Calculated properties

| Crystal | Space group | Case | Functional | Remark | Result |
|---|---|---|---|---|---|
| Cl in place of one Si atom 0.5 Å below the Si/Ti-terminated C54-TiSi2(131) surface | - | axes a < b < c, Cl relaxes off the site | BEEF-vdW on rescaled rev-vdW-DF2 geometries | the same calculation in rev-vdW-DF2 missed its lab check on pure metals; metastable, as the impurity lies lower away from the site | substitution energy of Cl for Si (Cl referenced to gas-phase HCl minus ½ H2, Si to solid Si) 0.38 eV; segregation energy ΔE_seg referenced to a like site 4.6 Å beneath the surface (negative values favour this site) -1.62 eV |
| aqueous cleavage of the Si-O bond of Si(OSi(OH)3)2F-OSi(OH)3 (a cluster model of SiO2) by OH⁻ | - | explicit solvation by 3 further H2O, 1 mol dm⁻³ etchant, by an associative mechanism | PBE0-D3(BJ)/SMD//B3LYP-D4 | this method missed its lab check | activation free energy at 25 °C (largest rise from the reactants or any earlier minimum) 62.1 kJ/mol; log₁₀(k_TST/s⁻¹) per bond (25 °C, [etchant] = 1 M) 1.9 |
| N_Cu defect 3.7 Å below the Cu(110) surface | - | N shifts off the site during geometry optimization | rev-vdW-DF2 | this method missed its lab check on pure metals | substitutional impurity formation energy (μ_N set by gaseous NH3 minus 3/2 H2, μ_Cu by bulk solid Cu) 3.49 eV |
| Zr3Rh5 | Cmcm | r2SCAN-optimized geometry with lattice parameters b < c < a | PBEsol | - | a-axis ρ₀λ figure of merit in the constant-mean-free-path approximation 22.3 ×10⁻¹⁶ Ω m²; b-axis ρ₀λ figure of merit in the constant-mean-free-path approximation 26.5 ×10⁻¹⁶ Ω m²; c-axis ρ₀λ figure of merit in the constant-mean-free-path approximation 27.4 ×10⁻¹⁶ Ω m²; ratio λ/⟨σ⟩ of mean free path to direction-averaged conductivity (constant λ) 25.2 ×10⁻¹⁶ Ω m² |
| gaseous PtHMe3⁻ | - | doublet, anion of: hydridotrimethylplatinum | ωB97X-D3(BJ) | - | Hirshfeld charge q(Pt) 0.19 e; q_Hirshfeld(terminal H on central Pt) -0.12 e; least positive q_Hirshfeld on one Me ligand -0.41 e; most positive sum of stockholder (Hirshfeld) atomic charges over one methyl ligand -0.25 e; Hirshfeld spin population on the Pt atom 0.62; Hirshfeld atomic spin population of the lone hydrogen atom on the central platinum 0.14 |
| 4H-SiC | P6_3mc | hydrogen in an interstitial position, 4H polytype, charge 0, spin 1/2, about C3v symmetry, nucleus: C with 4 Si at 1.88 to 1.89 Å, 3.83 Å from the atom with the most spin, mean of 3 alike | DD-PBE0 on HSE06 geometries | this charge is never the stable one | isotropic ¹³C hyperfine coupling constant 16.5 MHz; axial component b of the carbon-13 hyperfine tensor (A∥ = a + 2b) 1.84 MHz; net unpaired spin inside the atomic Voronoi polyhedron 0.018 electrons |
| amorphous Si3N4 with 4.3 NH2 and 4.3 NH per nm² | - | reaction NH2* + MeSO3H → O3SMe* + NH3 (MeSO3H = methanesulfonic acid), 1.16 nm² cell, gas at 10 Pa | transition-state theory on r2SCAN+rVV10 | not checked against measurements; its edge-sharing tetrahedra may be unusually reactive; one patch of a glass that a learned potential made; the slab has a lower form | Arrhenius activation energy for product desorption into the gas phase at 250 °C 0.24 eV; log₁₀ of the Arrhenius prefactor for desorption of the gaseous reaction product, in s⁻¹, at 250 °C 14.5; base-10 logarithm of the product desorption rate constant in s⁻¹ at 250 °C 12.3 |
| diamond-cubic Ge | Fd-3m | tungsten on a lattice site, charge q = 0, 2S = 2, n_def = 1×10²⁰ cm⁻³, T = 300 K, BTE-RTA | HSE06 (partly with r2SCAN force constants) + T-matrix and Boltzmann transport | the same calculation in r2SCAN missed its lab check; leaves out scattering by the defect's spin or reorientation; from a small supercell, whose images affect the defect strongly | frequency below which phonons carry 50% of the heat 0.98 THz; cutoff phonon mean free path for 50% accumulation of κ_lat 910 nm |
| CH3C(CH3)O(ads) on Ir(111) | - | - | RPBE//rev-vdW-DF2 | the same calculation in rev-vdW-DF2 missed its lab check | energy of adsorption (negative = exothermic) 0.49 eV; ΔE_form with CH4, H2O and H2 gases as the energy reference 3.67 eV |
| a free-standing (001) film of 6 cation layers cut from θ (C2/m) Al2O3 | - | indexed on a 11.8 × 2.9 × 5.6 Å cell, 2×1 cell, with 2 × (O replaced by NH) on each face per 34 Å² cell | r2SCAN+rVV10 | not checked against measurements | E_surf (mean of both faces, relative to the crystal and free NH3 and H2O at 0 K) 2.93 J/m2; energy relative to the bulk α (corundum, R-3c) phase and free NH3 and H2O at 0 K 597.7 meV per cation; energy of the crystal that it was cut from relative to the bulk α (corundum, R-3c) phase 76.9 meV per cation; reaction energy ΔE per replacement of O with NH on the pristine film, consuming NH3 and releasing H2O (negative if favourable) 0.215 eV |
| amorphous In-Ga-Zn oxide (In:Ga:Zn = 2:3:1) | - | Ga atom (bonded to 4 O; 3.86 Å from the defect) at an O vacancy holding one H (charge -1; as H on metal; the missing O was bonded to 1 In and 2 Ga; nearest metals Ga at 1.8 Å, Ga at 1.8 Å, In at 2.1 Å, Ga at 3.6 Å and Ga at 3.6 Å) | HSE06 on r2SCAN geometries | such values missed their lab check; a learned potential made the glass; it may ionize in a larger cell; metals trap two of the electrons, and in HSE06 such forms are almost never as stable as charge +1 | C_Q(⁷¹Ga) -27.4 MHz |
| bare monoclinic-phase HfO2 (001) substrate | - | Mo atom (bonded to 2 O and 2 Cl, and to 2 O of the surface) of intact adsorbed MoO2Cl2, adsorbate coverage of 0.95 per nm² | HSE06 ΔSCF on r2SCAN+rVV10 geometries | its lab check passed, but had no case like this; the surface is metastable, as it has a lower form; partly dissociated, with a bond stretched by over 18%; its calibration, in a metal, may not carry over; at best metastable, as a reacted form is lower; a bond of the surface opens; less sure, as electrons probably drifted into a level that the hole pulls down; functionals disagree widely; less sure for a transition metal in a compound | Mo 3d5/2 core ionization energy (relative to the vacuum level of the surface with no adsorbate, calibrated using one experimental peak) 238.87 eV |
| aqueous InCl2(H2O)-NH2 + HBr reaction (In–N cleavage, InN cluster model) | - | pathway with the new ligand coordinating to the metal first, 3 additional explicit waters, preformed etchant complex at 1 mol/L | ωB97M-V/C-PCM//B3LYP-D4 | this method missed its lab check; includes the metal's uptake of water; the metal may hold too few waters | ΔG_RC relative to isolated reactants (T = 25 °C) -71.1 kJ/mol; relative Gibbs energy ΔG of the intermediate (bond uncleaved, incoming non-water group bound to the metal, 25 °C, separated reactants as zero) -84.1 kJ/mol; Gibbs free energy of TS2 (In–N bond cleavage) relative to the separated reactants at 25 °C -31.1 kJ/mol; Gibbs free energy of the product complex relative to the separated reactants at 25 °C -63.5 kJ/mol |
| gaseous CH2ClCH2Cl | - | name: 1,2-dichloroethane | ωB97M-V//ωB97X-D3(BJ) | not checked against measurements; spin-contaminated | vertical electron detachment energy of the weakly bound anionic fragment complex 3.46 eV |
| amorphous ternary oxide containing gallium and zinc in a mole ratio of 2 to 1 | - | Ga atom (bonded to 4 O; 3.06 Å from the defect) (the lower in coupling of 2 such) at interstitial H (charge +1; as a hydroxyl; nearest metals Zn at 2.3 Å, Ga at 2.4 Å, Zn at 2.6 Å, Zn at 2.8 Å and Ga at 3.1 Å) | LAK on r2SCAN geometries | such values missed their lab check; a learned potential made the glass | C_Q(⁷¹Ga) 8.2 MHz |
| Si28B6P4O75 glass (a borophosphosilicate with Si, B and P in the atomic proportions 14:3:2) | - | reaction B-O + H2 → B-H + H-O of one molecule with one B-O bond, one site selected for a low-lying product, d(B–O) = 1.36 Å, ∠B–O–Si = 149°, attacked B with 3 O neighbors, leaving O with 1 B and 1 Si | transition-state theory on r2SCAN+rVV10 | not checked against measurements; the glass is a bond-switching model; no tunnelling or back reaction | base-10 logarithm of the ZPE-inclusive rate prefactor in s⁻¹ at 900 °C 10.4 |
| wurtzite ZnO with S on 4.17% of the anion sites | - | stress-free, Zn48O46S2 cell | r2SCAN+rVV10 | not checked against measurements | thickness-mode electromechanical coupling coefficient kt² 8.2 % |
| RuAl | Pm-3m | free-standing 0.44 nm diameter [111] nanowire, 6 atoms per repeat, as Al3Ru3 | r²SCAN | magnetic here, unlike the bulk, perhaps spuriously | maximum atomic magnetic moment 0.92 μB; lowest site magnetic moment (largest moment taken as positive) -0.04 μB; sum of local magnetic moments per 6-atom cell 2.64 μB |
| ordinary Zn–O bond in the vicinity of the interface of amorphous HfO2 on amorphous InGaZn4O7 | - | 1.9 Å into the amorphous InGaZn4O7 from interface 2, total charge 0, reaction: Zn-O + H2 → Zn-H + H-O | r2SCAN + transition-state theory with a kT/h prefactor | one path at one site in one model; may include a change elsewhere in the stack; not checked against measurements | decadic logarithm of the forward rate constant in 1/s, corrected for zero-point energy, at 125 °C 3.8; decadic logarithm of the forward rate constant in 1/s, corrected for zero-point energy, at 400 °C 7.7 |
| reaction ZrCl* + H* → Zr* + HCl* on Si-terminated ZrSi2(021) (axes c < a < b) | - | - | r2SCAN+rVV10//rev-vdW-DF2 | the same calculation in rev-vdW-DF2 missed its lab check; probably too high; no saddle, and the path may rise further; the top lies below the separated reactants or products | barrier along the proposed path, relative to the separately adsorbed reactants 2.78 eV |
| amorphous ternary oxide containing indium and gallium in a mole ratio of 1 to 1 | - | O atom (bonded to 2 In and 1 Ga; 3.08 Å from the defect) at an O vacancy holding one H (charge +1; as H on metal; the missing O was bonded to 2 In and 1 Ga; nearest metals In at 1.8 Å, In at 2.0 Å, Ga at 2.8 Å, In at 3.6 Å and Ga at 3.7 Å) | HSE06 on r2SCAN geometries | such values missed their lab check; a learned potential made the glass; includes a lasting rearrangement of the glass | ¹⁷O quadrupole coupling C_Q (eQV_zz/h) 4.32 MHz |
| surface reaction Al(CH3)F2* → Al(CH3)F* + F* on the Al-terminated γ-TiAl(110) surface | - | - | harmonic transition-state theory on r2SCAN+rVV10//rev-vdW-DF2 | the same calculation in rev-vdW-DF2 missed its lab check on barriers; the slab's lower magnetic state isn't used | log10(k_f/s⁻¹) at 200 °C 5.5; log10(k_f/s⁻¹) at 300 °C 6.9; log10(k_f/s⁻¹) at 400 °C 7.8; log10 of the reverse reaction rate per site in s⁻¹ at unit coverages and 300 °C 10.8; log10 of the reaction probability per incident gas molecule at 300 °C 0.0 |
| gaseous NiOCl⁺ | - | singlet, rearranged, cation of: chlorooxonickel | ωB97X-D3(BJ) | lacks the spin-orbit correction | interatomic distance d(Ni-O) 1.929 Å; interatomic distance d(Ni-Cl) 3.110 Å; bond angle ∠(Cl–Ni–O) 24 ° |
| gaseous PdI2⁻ | - | doublet, anion of: palladium diiodide | ωB97X-D3(BJ) | - | E_ZPE 0.030 eV |